Simulation summary

crystal; space group; system; theory; remark; result
lead(II) titanate (PbTiO3); #15; Ti interstitial; r²SCAN with HSE06 band edges; further charges may be stable; "transition level ε(3+/4+) measured from the VBM 2.49 eV; transition level ε(3+/4+) measured down from the CBM 1.36 eV; transition level ε(2+/3+) measured from the VBM 2.98 eV; transition level ε(2+/3+) measured down from the CBM 0.87 eV; transition level ε(+/2+) measured from the VBM 3.23 eV; transition level ε(+/2+) measured down from the CBM 0.62 eV"
MgTeO4; P2/c; N on O's site, site 4g at 0.28 0.4 0.07; r²SCAN with HSE06 band edges; further charges may be stable; "number of unpaired spins in charge state 0 1; number of unpaired spins in charge state -1 0.00"